First-principles data

AlTa4C3 (#194) / optB88-vdW (remark: the same as without the splitting, since it is a metal in optB88-vdW) / highest phonon at Γ with LO-TO splitting 702 cm⁻¹
InTe (#225) / HSE06+D3 (remark: the same as without the splitting, since it is a metal in HSE06+D3) / highest phonon at Γ with LO-TO splitting 96.5 cm⁻¹